First-principles data

crystal & symmetry & system & theory & remark & result & experiment \\
\hline
tungstenite (WS$_{2}$) & P6$_{3}$/mmc & substitutional Zr on the W site, 1 in 8 & DFT (LDA) & - & largest atomic spin magnetic moment 0.000 μ_B & - \\
Mo2SSe2Te & - & O substituting for S in a sheet, 1 in 6 & r²SCAN+D3(BJ)-ATM & - & substitution energy E$_{sub}$ -1.0 eV & - \\
rutile HfO$_{2}$ & - & (001) face, 6.4 Å film & DFT-PBEsol & - & electron affinity χ 2.3 eV & HfO2 (phase not stated): electron affinity = 2.7 eV \\
3C-SiC & F$\bar{4}$3m & substitutional Nb on the Si site, 1 in 27 & MVS & doubtful & M$_{tot}$ per cell 0.458 μ_B; largest atomic spin magnetic moment 0.081 μ_B & - \\
CrB2 & P63/mmc & neutral B vacancy (site 2 of 3), 48-atom cell, B-rich & SevenNet-0 (machine-learned potential) & - & E$_{form}$ 0.9 eV & - \\
YbNiGa & Pnma & (001) face, 11.0 Å film & DFT-HSE06 & doubtful: it includes the strain energy of another functional's geometry & surface formation energy 1.1 J/m2 & - \\
Cu$_{2}$Al$_{2}$STe$_{3}$ & C2 & substitutional Cl on the S site, 1 in 4 & r²SCAN+D4 & doubtful: the moment doesn't fit the electron count, so bands are partly filled on this k-mesh & M$_{tot}$ per cell 0.780 μ_B; largest atomic spin magnetic moment 0.112 μ_B & - \\
CuZnBi & F-43m & (110) surface, 10.9 Å film & DFT (LDA) & - & electronic density of states near the Fermi level (within about 0.2 eV) 0.395 states/eV per atom & - \\
Hf$_{2}$TaSe$_{3}$Te$_{3}$ & P1 & - & HSE06+D3(BJ) & - & theoretical energy band gap 0.0 eV & - \\
Pt$_{2}$NiCu$_{2}$Al$_{7}$ & Cm & neutral Cu vacancy (next to 5 Al and 3 Ni), 36-atom cell, from the pure elements & DFT-r2SCAN & doubtful & E$_{form}$ 0.7 eV & - \\
In$_{7}$GaP$_{5}$As$_{3}$ & P3m1 & neutral P vacancy (site 3 of 5), 48-atom cell & M05 & - & largest atomic spin magnetic moment 0.076 μ_B & - \\
MoWCrPdN & Pmmm & - & DFT-r2SCAN & - & crystallographic density D$_{x}$ 11.68 g/cm^3; mean distance to the closest neighbouring atom 2.150 Å; mean interatomic distance between molybdenum and its 2 nearest neighbouring atoms 2.042 Å; mean interatomic distance between tungsten and its 2 nearest neighbouring atoms 2.035 Å & - \\
D022 VPt3 & I4/mmm & - & PBEsol+DMFT & - & largest long-lived d-shell local moment in the paramagnetic state 0.645 μ_B; max. instantaneous d moment 1.970 μ_B & - \\
delta-Al3Ni2 & P-3m1 & Ru substituting for Ni, 1 in 12 & DFT-PBEsol & - & electronic density of states near the Fermi level (within about 0.4 eV) 0.330 states/eV per atom & - \\
Ta2Ru3Si2 & R3m & neutral Si-on-Ru antisite (site 1 of 3), 28-atom cell, from the pure elements & DFT-r2SCAN & - & E$_{form}$ 4.1 eV & - \\
CsMgTlTe$_{2}$ & C2/m & (010) face, 7.0 Å film & DFT-PBEsol & - & surface formation energy 0.3 J/m2 & - \\
Rb$_{2}$K$_{2}$CdP$_{2}$ & R$\bar{3}$m & substitutional Sr on the Rb site, 1 in 8 & DFT-PBEsol & doubtful: the moment doesn't fit the electron count, so bands are partly filled on this k-mesh & M$_{tot}$ per cell 0.750 μ_B; largest atomic spin magnetic moment 0.053 μ_B & - \\
TaTi$_{2}$O$_{6}$ & P$\bar{3}$1m & (11$\bar{2}$0) face, 5.0 Å film & HSE12s & doubtful: this k-mesh is coarse for a metal & valence band maximum below the vacuum level 5.6 eV & - \\
V3WRu2 & Cmmm & (010) surface, 12.7 Å film & DFT (LDA) & doubtful: it includes the strain energy of another functional's geometry & surface formation energy 3.4 J/m2 & - \\
K$_{3}$CrH$_{6}$ & Fm$\bar{3}$m & (110) face, 5.9 Å film & DFT-r2SCAN & - & valence band maximum below the vacuum level 3.7 eV & - \\
VGe2 & I4/mmm & neutral B interstitial, 27-atom cell & DFT-r2SCAN & - & electronic density of states near the Fermi level (within about 0.4 eV) 0.397 states/eV per atom & - \\
In$_{3}$Ga$_{2}$As$_{3}$Sb$_{2}$ & Imm2 & - & PET-MAD-S 1.6 (machine-learned potential) & - & incompressibility 52 GPa & - \\
PuOF & P4/nmm & - & SevenNet-0 (machine-learned potential) & - & average volume per atom 15 A^3/atom & - \\
ScAg$_{2}$Zn & P4mm & (110) face, 11.7 Å film & N12 & doubtful: it includes the strain energy of another functional's geometry & surface formation energy 1.1 J/m2 & - \\